Computed values

Crystal	Space group	Case	Theory	Formation energy of a neutral C vacancy including the random phase approximation correction [eV]
TiNb5C6	C2/m	neutral vacancy on the C sublattice (V_C)	r²SCAN with the RPA's correction	0.35